Simulation summary

rock-salt lead(II) selenide [Fm3̄m, no. 225], Pdᵢ by DD-RSH-CAM => distance between Pd and its nearest neighbor Se in the 0 charge state 2.68 Å